DFT results

At the r²SCAN+rVV10 level, arsenopyrite-type FeAsSe shows a magnetic moment per atom of 0.0 μB per atom. At the r²SCAN+rVV10 level, monoclinic AgZn₂O₄B in P2₁/c shows a density ρ of 4.79 g cm⁻³, an energy relative to the most stable decomposition products of 103 meV per atom and a cohesive energy of the solid of 4.64 eV/atom.